Crystal	Symmetry	System	Functional	Remark	Result
B3 AlSb	-	Ta at an interstitial site ($\mathrm{Ta_{i}}$)	HSE06	a lower state may be missing; this method missed its lab check	q$_{max}$ (stable charge states) 2 e; lowest stable charge state -1 e
InGaZnO$_4$ in the amorphous state	-	Ga atom (bonded to 5 O; 2.92 Å from the defect) at interstitial H (charge -1; as a hydroxyl; nearest metals Ga at 2.4 Å, Zn at 2.7 Å, In at 2.7 Å, Ga at 2.9 Å and Ga at 3.0 Å)	r2SCAN	not checked against measurements; a learned potential made the glass; metals trap two of the electrons, and in HSE06 such forms are almost never as stable as charge +1; includes a lasting rearrangement of the glass; without the cell's charged background, about 0.2 eV higher per unit of positive charge; with the core hole its sign may differ	initial-state Ga 1s binding energy relative to the average for gallium in the defect-free film 0.21 eV; Ga 1s binding energy shift in the initial-state approximation, relative to the same atom without the defect -0.22 eV
Ta in place of one Mo atom 3.1 Å below the Si-terminated tetragonal MoSi2(112) surface	-	-	r2SCAN+rVV10 on rescaled rev-vdW-DF2 geometries	the same calculation in rev-vdW-DF2 missed its lab check on pure metals	substitution energy of Ta for Mo relative to bulk Ta and bulk Mo 0.50 eV; energy of the impurity at this site relative to the same kind of site 5.0 Å deep (negative means more stable here) -0.07 eV
interstitial H atom close to the interface between SiO$_2$ and 4H-SiC(1$\bar{1}$00)	-	1.8 Å from interface 1 in a-SiO$_2$, bonded to 1 O for q = +1 and to 1 O for q = -1	TASK	one site in one model; shallow levels aren't counted; the H stays a proton, with its electrons on the stack's own atoms	stable charge state at the VBM of 4H-SiC 1 e; stable charge state at the CBM of 4H-SiC -1 e
beta-Si$_3$N$_4$	P6$_3$/m, #176	N-on-Si antisite defect ($\mathrm{N_{Si}}$), total magnetic moment 0 μB for q = -1 and 1 μB for q = -2	HISS + one-dimensional multiphonon theory with HSE06 coupling	other routes probably dominate; such values missed their lab check badly, and real capture can be far faster	σ$_p$(T = 300 K) for direct multiphonon capture of a hole at a defect of charge -2 4.9e-19 cm²
interstitial hydrogen near the interfaces of Si$_3$N$_4$ with the two polar faces of GaN	-	5.4 Å into the GaN from interface 2, the N face, (000-1), of GaN against Si3N4, bonded to 1 Ga + 1 N at charge +1, bonded to 3 Ga at charge -1	HSE06	one site in one model; one charge is only metastable; the H stays a proton, with its electrons on the stack's own atoms; this method missed its lab check	trap energy E$_T$ − E$_V$ for the +1/0 transition, with respect to the GaN valence band 3.44 eV; conduction band minimum of GaN minus the (+1/0) charge transition level -0.23 eV; thermodynamic charge-state transition energy (+1/0) measured from the valence band top of amorphous Si$_3$N$_4$ 3.19 eV; E$_C$ − E$_t$ (+1/0, a-Si$_3$N$_4$) 1.25 eV
one iridium atom on an unsupported, defect-free monolayer of 1H-WS$_2$	-	-	r2SCAN+rVV10	this method missed its lab check	E$_{sheet}$ + E$_{free}$ atom − E$_{sheet}$+atom at the most stable site 2.81 eV; penetration transition-state energy vs. free atom 0.91 eV; lowest-energy-site energy with respect to bulk iridium 4.78 eV; E$_{TS}$ for penetration vs. bulk Ir 8.49 eV
hydrolytic Si–N scission by liquid H2O in a Si(NH$_2$)$_2$(OH)-NHSiH$_3$ cluster representing silicon nitride	-	model with 3 extra explicit waters, reacting associatively in pure water	LC-ωPBE-D3(BJ)/SMD//B3LYP-D4	this method missed its lab check; the change with temperature is unreliable; ωB97M-V's Si-N barriers are far below those from measured etch rates	log10 of the Eyring rate constant per bond (s⁻¹) in pure water at 80 °C 3.0; log10 of the Eyring rate constant per bond (s⁻¹) in pure water at 160 °C 3.5
hydroxylated α-Al$_2$O$_3$(0001) surface with 15.3 bridging OH groups per nm²	-	surface O atom (bonded to H and 2 Al, and to Hf of the adsorbate; donating 2 H bonds to O; 0.1 Å above the adsorbate-free surface's top heavy atom; one of 2 alike) beside the adsorbed product of the step O-H* + Hf(NEt2)4 → O-Hf(NEt2)3* + HNEt2, coverage 0.73 × 10¹⁴ cm⁻²	PBEsol ΔSCF on r2SCAN+rVV10 geometries	its lab check passed, but had no case like this; the product may have lower forms	O 1s BE (vs. E$_{vac}$ of the adsorbate-free surface, one-point calibration to experiment) 535.65 eV; ΔE$_B$(O 1s) relative to the substrate line 1.31 eV
freestanding buckled arsenene monolayer with one adsorbed As atom	-	-	r2SCAN+rVV10	depends on the cell's size; such values missed their lab check	E(+1/0) - E$_{VBM}$ -0.18 eV; E$_{CBM}$ - E(+1/0) 2.10 eV; defect level ε(+1/0) with respect to the vacuum level -5.85 eV; E(0/−1) - E$_{VBM}$ 1.44 eV; E$_{CBM}$ - E(0/−1) 0.48 eV; defect level ε(0/-1) with respect to the vacuum level -4.23 eV
gaseous Ru(CO)3(CNMe)⁺	-	doublet, cation of: tricarbonyl(methyl isocyanide)ruthenium	ωB97X-D3(BJ)	-	maximum Hirshfeld spin population on a single CO ligand 0.01; Hirshfeld spin population on the methyl isocyanide ligand 0.01
Si(111) with every top Si atom bearing a single H	-	etch step (*Si)SiHCl2 + H(g) → *Si• + SiH2Cl2(g) (H• breaking the last Si-Si back bond), 1.15 nm² slab cell	r2SCAN+rVV10	this method missed its lab check on barriers; no saddle was found; semilocal DFT tends to lower or remove radicals' barriers	barrier height measured from the initial state of the reaction path 0.00 eV; overall barrier including desorption (largest rise from any state to a later one) 0.27 eV
amorphous SiO$_2$ with 4.1 OH nm⁻² after the reaction O-H* + MoO$_2$Br$_2$ → O-MoO$_2$Br* + HBr	-	reaction MoO2Br* + H2 → MoHO2* + HBr, 1.45 nm² slab cell, gas phase at 10 Pa	transition-state theory on rev-vdW-DF2//r2SCAN+rVV10	not checked against measurements; one patch of a glass that a learned potential made; the reference surface relaxed to a lower form; the slab has a lower form	Arrhenius-form activation energy for release of the gaseous product from the surface at 250 °C 0.24 eV; log10 of the desorption rate constant of the gaseous product in s⁻¹ at 250 °C 12.8
non-crystalline In–Ga–Zn oxide with [In]:[Ga]:[Zn] = 1:3:2	-	O atom (bonded to 1 In and 2 Ga at 1.82 to 2.14 Å) (the higher in coupling of 2 such), no defects, quench #4	LAK on r2SCAN geometries	such values missed their lab check; a learned potential made the glass	¹⁷O quadrupolar coupling constant C_Q 4.77 MHz
[Ga(C$_2$H$_4$NO$_2$)(H$_2$O)$_4$]²⁺ in aqueous solution	-	octahedral, singlet, ligand bound by 1 amine N and 1 carboxyl O; ligand, in any protonation state: glycinate	ωB97M-V/SMD//B3LYP-D4 with 12 explicit outer waters	-	total outer-water charge (IAO) 0.64 e
Ru(0001)-(2×2) with 0.25 ML of O in hcp sites	-	N atom (in C6H18N3Ti; bonded to 2 C and Ti; one of 2 alike) of the adsorbed product of the step Ti(NMe2)4 → Ti(NMe2)3* + NMe2*, coverage 0.99 × 10¹⁴ cm⁻²	r2SCAN+rVV10	the product may have lower forms	min. N-C bond distance 1.44 Å; largest bonded N–C distance 1.45 Å; bond length d(N-Ti) 1.93 Å; height along the surface normal, measured from the adsorbate-free slab's topmost heavy atom 3.0 Å